r2SCAN predicts that monoclinic Ca₃SiZn₃ (space group #12) has a Re ε_r at 633 nm wavelength of -1.4 and an absorptive part ε_2 of the complex permittivity for 633 nm light of 15.
r2SCAN predicts that tetragonal Au₂BaInMg (space group #119) has a L* of 82, a color coordinate a* of 7, a CIELAB b* (+ yellow, − blue) of 9 and a colour coordinate C* (CIELAB) of 11.
r2SCAN gives ZrPt2In7 (space group I4/mmm) a shear elastic modulus of 37.5 GPa, an E-modulus of 99.6 GPa, a Poisson's ratio ν of 0.33, a mass per unit volume of 9.69 g cm⁻³, a bulk modulus of elasticity of 97.0 GPa and a Ranganathan–Ostoja-Starzewski anisotropy index of 0.05.
r2SCAN gives tetragonal Ru₄Sc₃Ti (space group #123) a C11 of 311 GPa, a C12 of 98.4 GPa, a C13 of 100 GPa, a C33 of 295 GPa, a C44 of 54.8 GPa and a C66 of 57.8 GPa.
r2SCAN+rVV10 shifted to the HSE06 gap predicts that r-boron monosulfide (space group #166) has a n(E ⊥ c) at 589 nm of 2.62 and a refractive index n in the crystallographic c direction at λ = 589 nm of 2.20.
r2SCAN gives orthorhombic Ag₂La₅Pt (space group #55) an average Bader charge of La of 1.10 e, an average Bader charge of Pt of -2.33 e and an average Bader charge of Ag of -1.59 e.
r2SCAN predicts that hexagonal Hf₅In₃P (space group #193) has an indium electric field gradient (V_zz) of 8.66 ×10²¹ V/m², an indium electric field gradient (EFG) asymmetry parameter of 0.64, a magnitude of the In quadrupole coupling constant of 162 MHz, a highest nuclear quadrupole resonance frequency of indium of 26.0 MHz, a phosphorus electric field gradient (V_zz) of 0.99 ×10²¹ V/m² and a phosphorus electric field gradient (EFG) asymmetry parameter of 0.00.
r2SCAN+rVV10 predicts that monoclinic ClI₂Ir (space group #12) has an average Bader charge of Ir of 0.43 e, an average Bader charge of I of 0.00 e and an average Bader charge of Cl of -0.43 e.
r2SCAN predicts that the 121Sb Mössbauer parameters of tetragonal MnPt₃Sb₄Sr₂ (space group #115) has a mean isomer shift δ with respect to InSb of 0.70 mm/s.
r2SCAN predicts that monoclinic Mg₃Sn₂Sr (space group #12) has an unscreened plasma frequency of 2.52 eV, a root-mean-square Fermi velocity of 4.97 ×10⁵ m/s, a ρλ of 41.4 ×10⁻¹⁶ Ω m², an ω_p,min of 1.06 eV, a maximum plasma frequency of 3.18 eV and an electrical resistivity times electron mean free path (ρ·λ) for transport along the best axis of 27.3 ×10⁻¹⁶ Ω m².
r2SCAN gives Mg3Au2In3 (space group P-62m) an interband ε_2 at 3 eV of 6.4 and an interband ε_2 at 5 eV of 1.8.
r2SCAN gives orthorhombic AsHNa₄O₅ (space group #62) an incompressibility of 51 GPa.